Calculated properties

PBE0-D3(BJ) gives the gas-phase reaction NCl → N + Cl an initial-state N-Cl bond length for the ligand that is lost of 1.604 Å, a total Wiberg-Mayer bond order to the leaving ligand of 1.53, a compliance-based force constant of the bond that breaks of 438 N/m, a q_Bader(LG), reactant (LG = leaving group) of 0.20 e and an electronic dissociation energy with fragments kept at their geometries in the reactant of 299 kJ mol⁻¹.

PBE0-D3(BJ) gives the gas-phase reaction NFCl2 → NFCl + Cl an initial-state N-Cl bond length for the ligand that is lost of 1.744 Å, a total Wiberg-Mayer bond order to the leaving ligand of 1.00, a compliance-based force constant of the bond that breaks of 238 N/m, a q_Bader(LG), reactant (LG = leaving group) of 0.10 e and an electronic dissociation energy with fragments kept at their geometries in the reactant of 154 kJ mol⁻¹.